Calculated properties

## AlZnSr2 (Amm2, no. 38)
r²SCAN results
a* − b*: 16.5